Computed values

We ran HSE06 on r2SCAN geometries on an H atom (neighbours In at 1.82 Å (which has 4 O); nearest O at 2.57 and 2.75 Å) at interstitial H (charge -1; as H on metal; nearest metals In at 1.8 Å, Ga at 2.7 Å, Zn at 2.9 Å, Ga at 2.9 Å and In at 2.9 Å) in a-InGaZnO4 (cooling rate 3 K/ps) (remark: such values missed their lab check, which had only other elements; a learned potential made the glass; usually not the lowest form at this charge; includes a lasting rearrangement of the glass) and found that its quadrupole coupling C_Q of ²H is 0.045 MHz and its field-gradient asymmetry η is 0.15.
When an H atom (neighbours Ga at 1.62 Å (which has 3 O), In at 2.02 Å (5 O); nearest O at 2.56 and 2.67 Å) at an O vacancy holding one H (charge +1; as H on metal; the missing O was bonded to 1 In and 2 Ga; nearest metals Ga at 1.8 Å, In at 2.0 Å, Ga at 2.7 Å, Zn at 3.2 Å and In at 3.3 Å) in a-In–Ga–Zn–O with cation ratio In:Ga:Zn = 2:1:1 is calculated with r2SCAN meta-GGA (remark: such values missed their lab check, which had only other elements; a learned potential made the glass), the quadrupole coupling C_Q of ²H is 0.070 MHz and the field-gradient asymmetry η is 0.25.
We ran LAK on r2SCAN geometries on an H atom (neighbours Zn at 1.65 Å (which has 3 O), Ga at 1.74 Å (4 O); nearest O at 2.40 and 2.57 Å) at interstitial H (charge -1; as H on metal; nearest metals Zn at 1.7 Å, Ga at 1.7 Å, Zn at 2.3 Å, Zn at 2.7 Å and Ga at 3.1 Å) in a-In–Ga–Zn–O with cation ratio In:Ga:Zn = 4:1:1 (remark: such values missed their lab check, which had only other elements; a learned potential made the glass; usually not the lowest form at this charge) and found that its quadrupole coupling C_Q of ²H is 0.057 MHz and its field-gradient asymmetry η is 0.66.
When an H atom (of a hydroxyl; nearest O at 1.003 and 1.57 Å; its O has Ga at 1.85 Å (which has 4 O), In at 2.11 Å (6 O)) at interstitial H (charge +1; as a hydroxyl; nearest metals Ga at 2.5 Å, Ga at 2.5 Å, In at 2.6 Å, Ga at 2.9 Å and Ga at 3.3 Å) in a-In–Ga–Zn–O with cation ratio In:Ga:Zn = 1:2:1 is calculated with LAK on r2SCAN geometries (remark: such values missed their lab check, which had only other elements; a learned potential made the glass), the quadrupole coupling C_Q of ²H is 0.180 MHz and the field-gradient asymmetry η is 0.07.
When an H atom (neighbours Zn at 1.65 Å (which has 3 O), In at 1.92 Å (5 O); nearest O at 2.50 and 2.55 Å) at an O vacancy holding one H (charge -1; as H on metal; the missing O was bonded to 1 In, 2 Ga and 1 Zn; nearest metals Ga at 1.7 Å, Ga at 1.7 Å, Zn at 1.9 Å, In at 2.6 Å and Ga at 3.2 Å) in a-In–Ga–Zn–O with cation ratio In:Ga:Zn = 1:3:6 is calculated with r2SCAN meta-GGA (remark: such values missed their lab check, which had only other elements; a learned potential made the glass; metals trap two of the electrons, and in HSE06 such forms are almost never as stable as charge +1), the quadrupole coupling C_Q of ²H is 0.078 MHz and the field-gradient asymmetry η is 0.09.
We ran HSE06 on r2SCAN geometries on an H atom (of a hydroxyl; nearest O at 0.984 and 1.99 Å; its O has Zn at 2.09 Å (which has 4 O), In at 2.20 Å (5 O), In at 2.33 Å (6 O)) at interstitial H (charge -1; as a hydroxyl; nearest metals Zn at 2.3 Å, Zn at 2.5 Å, In at 2.8 Å, In at 2.8 Å and Zn at 2.9 Å) in a-In–Ga–Zn–O with cation ratio In:Ga:Zn = 3:1:2 (remark: such values missed their lab check, which had only other elements; a learned potential made the glass; it may ionize in a larger cell; metals trap two of the electrons, and in HSE06 such forms are almost never as stable as charge +1) and found that its quadrupole coupling C_Q of ²H is 0.245 MHz and its field-gradient asymmetry η is 0.02.
When an H atom (of a hydroxyl; nearest O at 0.981 and 1.81 Å; its O has Zn at 2.01 Å (which has 5 O), In at 2.25 Å (4 O)) at interstitial H (charge -1; as a hydroxyl; nearest metals Zn at 2.4 Å, Zn at 2.4 Å, Zn at 2.6 Å, In at 2.9 Å and In at 3.0 Å) in amorphous In-Ga-Zn oxide (In:Ga:Zn = 2:1:2) is calculated with LAK on r2SCAN geometries (remark: such values missed their lab check, which had only other elements; a learned potential made the glass; it may ionize in a larger cell; metals trap two of the electrons, and in HSE06 such forms are almost never as stable as charge +1; includes a lasting rearrangement of the glass), the quadrupole coupling C_Q of ²H is 0.244 MHz and the field-gradient asymmetry η is 0.08.
We ran r2SCAN meta-GGA on an H atom (neighbours Ga at 1.66 Å (which has 4 O), In at 2.39 Å (3 O), In at 2.44 Å (5 O); nearest O at 2.61 and 2.71 Å) at an O vacancy holding two H (charge 0; as two H on metals; the missing O was bonded to 3 In and 1 Ga; nearest metals Ga at 1.9 Å, In at 2.3 Å, In at 2.3 Å, In at 2.4 Å and In at 3.5 Å) in a-In–Ga–Zn–O with cation ratio In:Ga:Zn = 5:1:3 (remark: such values missed their lab check, which had only other elements; a learned potential made the glass) and found that its quadrupole coupling C_Q of ²H is 0.057 MHz and its field-gradient asymmetry η is 0.09.
We ran HSE06 on r2SCAN geometries on an H atom (of a hydroxyl; nearest O at 0.983 and 1.86 Å; its O has Ga at 1.88 Å (which has 4 O), Zn at 1.99 Å (3 O)) at an O vacancy holding two H (charge +2; as one H on metal and a hydroxyl; the missing O was bonded to 2 In and 2 Zn; nearest metals Zn at 1.8 Å, In at 2.1 Å, In at 2.4 Å, Zn at 3.0 Å and Ga at 3.4 Å) in a-In–Ga–Zn–O with cation ratio In:Ga:Zn = 1:1:2 (remark: such values missed their lab check, which had only other elements; a learned potential made the glass) and found that its quadrupole coupling C_Q of ²H is 0.243 MHz and its field-gradient asymmetry η is 0.07.
We ran LAK on r2SCAN geometries on an H atom (neighbours Ga at 1.58 Å (which has 3 O), Zn at 1.94 Å (3 O); nearest O at 2.59 and 2.81 Å) at an O vacancy holding two H (charge +2; as one H on metal and a hydroxyl; the missing O was bonded to 1 In, 1 Ga and 2 Zn; nearest metals Ga at 1.8 Å, Zn at 2.1 Å, In at 2.5 Å, Zn at 2.9 Å and Zn at 3.5 Å) in a-In–Ga–Zn–O with cation ratio In:Ga:Zn = 4:2:3 (remark: such values missed their lab check, which had only other elements; a learned potential made the glass) and found that its quadrupole coupling C_Q of ²H is 0.076 MHz and its field-gradient asymmetry η is 0.28.
When an H atom (of a hydroxyl; nearest O at 0.979 and 1.90 Å; its O has Ga at 1.82 Å (which has 4 O), Ga at 1.97 Å (6 O)) at interstitial H (charge +1; as a hydroxyl; nearest metals Ga at 2.3 Å, Ga at 2.4 Å, Ga at 2.5 Å, Ga at 2.5 Å and Ga at 3.1 Å) in amorphous oxide of Ga and Zn in the atomic ratio 5:1 is calculated with HSE06 on r2SCAN geometries (remark: such values missed their lab check, which had only other elements; a learned potential made the glass), the quadrupole coupling C_Q of ²H is 0.243 MHz and the field-gradient asymmetry η is 0.10.
We ran r2SCAN meta-GGA on an H atom (neighbours In at 1.85 Å (which has 4 O), In at 2.01 Å (4 O); nearest O at 2.58 and 2.63 Å) at an O vacancy holding one H (charge +1; as H on metal; the missing O was bonded to 4 In; nearest metals In at 2.2 Å, In at 2.2 Å, In at 2.5 Å, In at 3.1 Å and Zn at 3.4 Å) in amorphous In-Ga-Zn oxide (In:Ga:Zn = 10:1:1) (remark: such values missed their lab check, which had only other elements; a learned potential made the glass) and found that its quadrupole coupling C_Q of ²H is 0.051 MHz and its field-gradient asymmetry η is 0.41.
When an H atom (of a hydroxyl; nearest O at 1.009 and 1.60 Å; its O has Zn at 1.97 Å (which has 4 O), Ga at 2.18 Å (5 O), In at 2.26 Å (6 O)) at interstitial H (charge -1; as a hydroxyl; nearest metals Ga at 2.4 Å, Zn at 2.5 Å, Zn at 2.5 Å, In at 2.5 Å and Zn at 2.6 Å) in a-In–Ga–Zn–O with cation ratio In:Ga:Zn = 2:1:3 is calculated with HSE06 on r2SCAN geometries (remark: such values missed their lab check, which had only other elements; a learned potential made the glass; it may ionize in a larger cell; metals trap two of the electrons, and in HSE06 such forms are almost never as stable as charge +1; includes a lasting rearrangement of the glass), the quadrupole coupling C_Q of ²H is 0.167 MHz and the field-gradient asymmetry η is 0.06.
We ran HSE06 on r2SCAN geometries on an H atom (of a hydroxyl; nearest O at 0.994 and 1.68 Å; its O has In at 2.18 Å (which has 6 O), In at 2.23 Å (6 O), In at 2.30 Å (5 O)) at interstitial H (charge -1; as a hydroxyl; nearest metals In at 2.7 Å, In at 2.7 Å, In at 2.7 Å, In at 2.8 Å and In at 2.9 Å) in amorphous oxide of In and Ga in the atomic ratio 3:1 (remark: such values missed their lab check, which had only other elements; a learned potential made the glass; it may ionize in a larger cell; metals trap two of the electrons, and in HSE06 such forms are almost never as stable as charge +1) and found that its quadrupole coupling C_Q of ²H is 0.205 MHz and its field-gradient asymmetry η is 0.04.
When an H atom (neighbours In at 1.98 Å (which has 4 O), In at 2.01 Å (5 O), In at 2.34 Å (5 O); nearest O at 2.52 and 2.62 Å; H at 2.29 Å) at an O vacancy holding two H (charge 0; as two H on metals; the missing O was bonded to 3 In; nearest metals In at 2.0 Å, In at 2.1 Å, In at 2.3 Å, In at 2.8 Å and In at 3.3 Å) in amorphous oxide of In and Zn in the atomic ratio 5:1 is calculated with r2SCAN meta-GGA (remark: such values missed their lab check, which had only other elements; a learned potential made the glass; the sign means little, as η is near 1), the quadrupole coupling C_Q of ²H is -0.026 MHz and the field-gradient asymmetry η is 0.94.
When an H atom (of a hydroxyl; nearest O at 0.972 and 1.80 Å; its O has Zn at 2.11 Å (which has 5 O), In at 2.19 Å (6 O), In at 2.40 Å (6 O)) at interstitial H (charge -1; as a hydroxyl; nearest metals Zn at 2.2 Å, Zn at 2.4 Å, In at 2.6 Å, In at 2.6 Å and In at 2.7 Å) in amorphous In-Zn oxide (In:Zn = 1:1) is calculated with HSE06 on r2SCAN geometries (remark: such values missed their lab check, which had only other elements; a learned potential made the glass; metals trap two of the electrons, and in HSE06 such forms are almost never as stable as charge +1; includes a lasting rearrangement of the glass), the quadrupole coupling C_Q of ²H is 0.269 MHz and the field-gradient asymmetry η is 0.03.
We ran HSE06 on r2SCAN geometries on an H atom (neighbours Ga at 1.62 Å (which has 4 O), Ga at 2.04 Å (4 O), Ga at 2.18 Å (4 O); nearest O at 2.44 and 2.45 Å) at an O vacancy holding one H (charge +1; as H on metal; the missing O was bonded to 3 Ga; nearest metals Ga at 1.7 Å, Ga at 2.0 Å, Ga at 2.0 Å, Ga at 2.9 Å and Ga at 3.1 Å) in amorphous Ga2O3 (remark: such values missed their lab check, which had only other elements; a learned potential made the glass) and found that its quadrupole coupling C_Q of ²H is 0.070 MHz and its field-gradient asymmetry η is 0.35.
We ran HSE06 on r2SCAN geometries on an H atom (of a hydroxyl; nearest O at 0.975 and 1.88 Å; its O has Zn at 1.95 Å (which has 3 O), Zn at 1.98 Å (4 O), Zn at 2.26 Å (5 O)) at an O vacancy holding two H (charge +2; as one H on metal and a hydroxyl; the missing O was bonded to 2 Ga and 1 Zn; nearest metals Ga at 1.7 Å, Ga at 2.1 Å, Zn at 2.2 Å, Zn at 3.3 Å and Zn at 3.5 Å) in amorphous oxide of Ga and Zn in the atomic ratio 1:1 (remark: such values missed their lab check, which had only other elements; a learned potential made the glass) and found that its quadrupole coupling C_Q of ²H is 0.260 MHz and its field-gradient asymmetry η is 0.03.
When an H atom (neighbours Ga at 1.62 Å (which has 4 O), In at 2.17 Å (5 O); nearest O at 2.46 and 2.49 Å; H at 2.28 Å) at an O vacancy holding two H (charge 0; as two H on metals; the missing O was bonded to 3 In and 1 Ga; nearest metals Ga at 1.9 Å, In at 2.2 Å, In at 2.3 Å, In at 2.5 Å and In at 3.4 Å) in amorphous oxide of In and Ga in the atomic ratio 2:1 is calculated with r2SCAN meta-GGA (remark: such values missed their lab check, which had only other elements; a learned potential made the glass), the quadrupole coupling C_Q of ²H is 0.054 MHz and the field-gradient asymmetry η is 0.47.
We ran LAK on r2SCAN geometries on an H atom (neighbours In at 1.79 Å (which has 5 O), Ga at 1.83 Å (4 O); nearest O at 2.33 and 2.38 Å) at interstitial H (charge -1; as H on metal; nearest metals In at 1.8 Å, Ga at 1.8 Å, Zn at 2.8 Å, Ga at 3.0 Å and In at 3.1 Å) in a-In–Ga–Zn–O with cation ratio In:Ga:Zn = 2:3:1 (remark: such values missed their lab check, which had only other elements; a learned potential made the glass; usually not the lowest form at this charge) and found that its quadrupole coupling C_Q of ²H is 0.077 MHz and its field-gradient asymmetry η is 0.15.
When an H atom (of a hydroxyl; nearest O at 0.998 and 1.59 Å; its O has Zn at 2.07 Å (which has 4 O), In at 2.22 Å (5 O)) at interstitial H (charge +1; as a hydroxyl; nearest metals Zn at 2.5 Å, In at 2.6 Å, Ga at 2.7 Å, In at 2.8 Å and Zn at 2.9 Å) in a-In–Ga–Zn–O with cation ratio In:Ga:Zn = 1:1:4 is calculated with LAK on r2SCAN geometries (remark: such values missed their lab check, which had only other elements; a learned potential made the glass), the quadrupole coupling C_Q of ²H is 0.189 MHz and the field-gradient asymmetry η is 0.09.
When an H atom (of a hydroxyl; nearest O at 0.994 and 1.72 Å; its O has Ga at 1.89 Å (which has 4 O), In at 2.17 Å (6 O)) at interstitial H (charge +1; as a hydroxyl; nearest metals Ga at 2.4 Å, In at 2.5 Å, Ga at 2.7 Å, Ga at 2.8 Å and In at 3.2 Å) in amorphous In-Ga-Zn oxide (In:Ga:Zn = 2:2:1) is calculated with LAK on r2SCAN geometries (remark: such values missed their lab check, which had only other elements; a learned potential made the glass), the quadrupole coupling C_Q of ²H is 0.205 MHz and the field-gradient asymmetry η is 0.10.
When an H atom (neighbours Zn at 1.75 Å (which has 3 O), In at 1.89 Å (5 O); nearest O at 2.82 and 2.84 Å) at an O vacancy holding one H (charge +1; as H on metal; the missing O was bonded to 1 In, 1 Ga and 2 Zn; nearest metals Zn at 1.9 Å, In at 2.0 Å, Ga at 2.9 Å, Zn at 3.5 Å and Zn at 3.6 Å) in amorphous In-Ga-Zn oxide (In:Ga:Zn = 5:1:6) is calculated with HSE06 on r2SCAN geometries (remark: such values missed their lab check, which had only other elements; a learned potential made the glass; includes a lasting rearrangement of the glass), the quadrupole coupling C_Q of ²H is 0.058 MHz and the field-gradient asymmetry η is 0.28.
We ran r2SCAN meta-GGA on an H atom (of a hydroxyl; nearest O at 0.981 and 1.69 Å; its O has Zn at 1.91 Å (which has 5 O), In at 2.10 Å (5 O)) at interstitial H (charge -1; as a hydroxyl; nearest metals Zn at 2.4 Å, In at 2.7 Å, Ga at 2.7 Å, Zn at 2.7 Å and In at 2.8 Å) in a-In–Ga–Zn–O with cation ratio In:Ga:Zn = 1:3:2 (remark: such values missed their lab check, which had only other elements; a learned potential made the glass; metals trap two of the electrons, and in HSE06 such forms are almost never as stable as charge +1; includes a lasting rearrangement of the glass) and found that its quadrupole coupling C_Q of ²H is 0.235 MHz and its field-gradient asymmetry η is 0.07.
We ran HSE06 on r2SCAN geometries on an H atom (of a hydroxyl; nearest O at 0.980 and 2.07 Å; its O has Zn at 2.14 Å (which has 5 O), In at 2.17 Å (6 O), In at 2.22 Å (6 O)) at interstitial H (charge +1; as a hydroxyl; nearest metals In at 2.6 Å, In at 2.6 Å, Zn at 2.7 Å, Zn at 2.8 Å and Zn at 3.0 Å) in amorphous oxide of In and Zn in the atomic ratio 2:1 (remark: such values missed their lab check, which had only other elements; a learned potential made the glass; includes a lasting rearrangement of the glass) and found that its quadrupole coupling C_Q of ²H is 0.252 MHz and its field-gradient asymmetry η is 0.05.
When an H atom (neighbours Zn at 1.70 Å (which has 3 O), In at 1.88 Å (5 O); nearest O at 2.49 and 2.52 Å) at interstitial H (charge -1; as H on metal; nearest metals Zn at 1.7 Å, In at 1.9 Å, Zn at 2.3 Å, In at 2.7 Å and In at 3.3 Å) in amorphous In-Ga-Zn oxide (In:Ga:Zn = 3:1:1) is calculated with LAK on r2SCAN geometries (remark: such values missed their lab check, which had only other elements; a learned potential made the glass; usually not the lowest form at this charge; includes a lasting rearrangement of the glass), the quadrupole coupling C_Q of ²H is 0.057 MHz and the field-gradient asymmetry η is 0.41.